First-principles data

Calculations on the (100) surface of D022 TaPd3 [I4/mmm] (3.9 Å film) with PET-MAD-S 1.6 (machine-learned potential) yield a surface energy of 2.06 J m-2. With PBEsol, we obtain for the (010) surface of MgSb2 [P21/m] (6.0 Å film) a surface energy of 0.51 J m-2. Calculations on Mo₂W(110) surface [I4/mmm] (4.4 Å thick) with SevenNet-l3i5 (machine-learned potential) yield a surface energy of 2.52 J m-2. Calculations on face-centered cubic metallic rhodium(111) surface (11.1 Å thick) with r2SCAN yield a surface energy of 2.19 J m-2.